Task: estimate the r²SCAN+rVV10 result for methoxytrimethylsilane adsorbed on amorphous Si3N4 with 4.3 NH2 and 4.3 NH per 100 Å² of surface (1.16 nm² cell) (remark: one patch of a glass that a learned potential made; the slab has a lower form).
Answer: shortest distance from the molecule's O to the surface's H 1.98 Å and net Bader charge of the adsorbed molecule -0.01 e

Task: estimate the r²SCAN+rVV10 result for tricarbonyl(trimethylenemethane)ruthenium adsorbed on non-crystalline InGaZnO4 with 6.9 surface OH groups per square nanometer (1.16 nm² cell) (remark: one patch of a glass that a learned potential made; the slab has a lower form).
Answer: shortest distance from the molecule's O to the surface's H 2.30 Å and net Bader charge of the adsorbed molecule -0.01 e

Task: estimate the r²SCAN+rVV10 result for tricarbonyl(trimethylenemethane)ruthenium adsorbed on a full inhibitor layer of trimethoxy(propyl)silane (bound by Si(nPr)(OMe)3 + H* → SiC5H13O2* + CH4O; 1.6 per nm²) on non-crystalline Ta2O5 with 4.7 surface OH groups per square nanometer (1.27 nm² cell) (remark: one patch of a glass that a learned potential made; the slab has a lower form).
Answer: shortest distance from the molecule's O to the surface's H 2.14 Å, h(Ru) of the precursor above the uppermost heavy atom of the unperturbed layer -0.7 Å and net Bader charge of the adsorbed molecule -0.01 e

Q: What does r²SCAN+rVV10 give for H2O adsorbed on a full inhibitor layer of 3-hexyne (bound by hexyne + H* → C6H11*; 2.8 per nm²) on Cu2O(100) with bridging OH at an areal density of 5.6/nm², standing in for copper's native oxide (1.43 nm² cell)?
A: The shortest distance from the molecule's O to the surface's H is 1.76 Å, the shortest distance from the molecule's H to the surface's O is 1.77 Å and the net Bader charge of the adsorbed molecule is 0.00 e.

Task: estimate the r²SCAN+rVV10 result for bis(acetylacetonato)dicarbonylruthenium adsorbed on a full inhibitor layer of acetic acid (bound by AcOH + OH* → C2H3O2* + H2O; 3.4 per nm²), less one molecule per cell, on amorphous SiO2 with 4.1 OH per nm² (1.45 nm² cell) (remark: one patch of a glass that a learned potential made; the slab has a lower form).
Answer: shortest distance from the molecule's O to the surface's H 1.69 Å, h(Ru) of the precursor above the uppermost heavy atom of the unperturbed layer 0.6 Å and net Bader charge of the adsorbed molecule 0.03 e

Task: estimate the r²SCAN+rVV10 result for tricarbonyl(trimethylenemethane)ruthenium adsorbed on non-crystalline TiO2 with 4.1 surface OH groups per square nanometer (1.46 nm² cell) (remark: one patch of a glass that a learned potential made).
Answer: shortest distance from the molecule's O to the surface's H 2.29 Å and net Bader charge of the adsorbed molecule 0.00 e

Task: estimate the r²SCAN+rVV10 result for tricarbonyl(1,3-cyclohexadiene)ruthenium adsorbed on TiN(111) covered by a complete O layer continuing the N sublattice, with H on one third of the O atoms (0.93 nm² cell).
Answer: shortest distance from the molecule's O to the surface's H 2.27 Å and net Bader charge of the adsorbed molecule 0.03 e

Q: What does r²SCAN+rVV10 give for MoO2Cl2 adsorbed on a full inhibitor layer of methanethiol (bound by MeSH + OH* → CH3S* + H2O; 4.5 per nm²) on non-crystalline Al2O3 with 7.2 surface OH groups per square nanometer (1.11 nm² cell) (remark: one patch of a glass that a learned potential made; the slab has a lower form)?
A: The shortest distance from the molecule's O to the surface's H is 1.64 Å, the smallest separation between an Mo atom of the molecule and an S atom of an inhibitor is 2.57 Å, the h(Mo) of the precursor above the uppermost heavy atom of the unperturbed layer is 0.0 Å and the net Bader charge of the adsorbed molecule is -0.28 e.